Calculated properties

crystal  symmetry  theory  remark  result
SnSH2  Cm, no. 8  r²SCAN+rVV10  doubtful: it relaxed to a cell whose proportions differ from the given one's by over 8%  mean atomic volume 22.1 Å³/atom
InRh2Si  P4/mmm, no. 123  PBEsol  -  mean atomic volume 14.5 Å³/atom
Pb3Cd2S2Se3  R3m  LDA  without LO-TO splitting  highest phonon wavenumber at q = 0 (without LO–TO splitting) 228 cm⁻¹
BaCaZn2In2  P-3m1, no. 164  HSE06  -  average DOS within approximately ±0.2 eV of the Fermi level 0.325 states/eV per atom; modulus of rigidity (Hill average) 28.21 GPa; aggregate Young's modulus Y (VRH) 67.78 GPa; elastic stiffness constant C11 91.70 GPa; elastic stiffness constant C12 21.74 GPa; elastic stiffness constant C13 14.89 GPa